r2SCAN+rVV10 gives ZrAlSiOx glass (Zr:Al:Si = 75:13:12) (remark: a learned potential made the glass) an average Born effective charge of Al of 3.03 e, an average Born effective charge of O of -2.38 e, an average Born effective charge of Si of 3.56 e and an average Born effective charge of Zr of 5.02 e. r2SCAN+rVV10 predicts that Ge–As–Te–Se glass (12 at.% Ge, 15 at.% As, 10 at.% Te and 63 at.% Se) (remark: a learned potential made the glass) has a harmonic vibrational heat capacity per unit mass at 100 K of 0.213 J/(g K), a harmonic vibrational heat capacity per unit mass at 150 K of 0.252 J/(g K), a harmonic vibrational heat capacity per unit mass at 200 K of 0.271 J/(g K), a harmonic vibrational heat capacity per unit mass at 250 K of 0.281 J/(g K), a harmonic vibrational heat capacity per unit mass at room temperature of 0.287 J/(g K) and a harmonic vibrational heat capacity per unit mass at 400 K of 0.294 J/(g K). r2SCAN+rVV10 gives amorphous Hf75Ti25 oxide (remark: a learned potential made the glass) a Cahill–Pohl κ_min at room temperature of 0.96 W/(m·K), a high-temperature minimum thermal conductivity (Cahill model) of 1.1 W/(m·K), a longitudinal acoustic velocity of 4.96 km/s and a transverse sound velocity v_t of 2.59 km/s. r2SCAN+rVV10 predicts that Ga–Te–Se glass (13 at.% Ga, 69 at.% Te and 18 at.% Se) (remark: a learned potential made the glass; its conductivities tend to be high) has a Cahill–Pohl κ_min at room temperature of 0.25 W/(m·K), a high-temperature minimum thermal conductivity (Cahill model) of 0.25 W/(m·K), a longitudinal acoustic velocity of 2.28 km/s and a transverse sound velocity v_t of 1.24 km/s. r2SCAN with HSE06's shift gives amorphous Ge48S52 (remark: a learned potential made the glass; this method failed a lab check: Tauc gap, between like materials) a theoretical optical gap E_opt from Tauc extrapolation of 1.020 eV. r2SCAN+rVV10 gives Ge–Sb–Te glass (27 at.% Ge, 18 at.% Sb and 55 at.% Te) (remark: a learned potential made the glass; this method failed its lab check; its conductivities tend to be low) a harmonic (Allen-Feldman) thermal conductivity at 100 K of 0.147 W/(m·K), a harmonic (Allen-Feldman) thermal conductivity at 150 K of 0.153 W/(m·K), a harmonic (Allen-Feldman) thermal conductivity at 200 K of 0.155 W/(m·K), a harmonic (Allen-Feldman) thermal conductivity at 250 K of 0.156 W/(m·K), a harmonic (Allen-Feldman) thermal conductivity at 400 K of 0.158 W/(m·K) and a harmonic (Allen-Feldman) thermal conductivity at 500 K of 0.158 W/(m·K). r2SCAN+rVV10 predicts that GeTeSe glass (atomic ratio Ge:Te:Se = 25:25:50) (remark: a learned potential made the glass; this method failed its lab check; its conductivities tend to be low) has a harmonic (Allen-Feldman) thermal conductivity at 100 K of 0.119 W/(m·K), a harmonic (Allen-Feldman) thermal conductivity at 150 K of 0.125 W/(m·K), a harmonic (Allen-Feldman) thermal conductivity at 200 K of 0.128 W/(m·K), a harmonic (Allen-Feldman) thermal conductivity at 250 K of 0.130 W/(m·K), a harmonic (Allen-Feldman) thermal conductivity at 400 K of 0.131 W/(m·K) and a harmonic (Allen-Feldman) thermal conductivity at 500 K of 0.132 W/(m·K). r2SCAN+rVV10 gives amorphous Hf56Al24Y20 oxynitride with 17% N (remark: a learned potential made the glass; this method failed its lab check; its conductivities tend to be low) a harmonic (Allen-Feldman) thermal conductivity at 100 K of 0.381 W/(m·K), a harmonic (Allen-Feldman) thermal conductivity at 150 K of 0.532 W/(m·K), a harmonic (Allen-Feldman) thermal conductivity at 200 K of 0.648 W/(m·K), a harmonic (Allen-Feldman) thermal conductivity at 250 K of 0.734 W/(m·K), a harmonic (Allen-Feldman) thermal conductivity at 400 K of 0.876 W/(m·K) and a harmonic (Allen-Feldman) thermal conductivity at 500 K of 0.921 W/(m·K).